Computed values

With HSE06, we obtain for Na₂Pd₃O₄ (#71) ([001] axis strained uniaxially by +1%) a largest Na–ligand distance in the first coordination shell of 2.353 Å and a mean transverse strain ε_trans of -0.104 %. With r²SCAN, we obtain for NaIn₂I₃ (#71) a largest Na–ligand distance in the first coordination shell of 3.426 Å. Calculations on KNaTl₂I₄ (#10) ([100] axis strained uniaxially by -3%) with r²SCAN yield a largest Na–ligand distance in the first coordination shell of 3.356 Å and a mean transverse strain ε_trans of 1.093 %.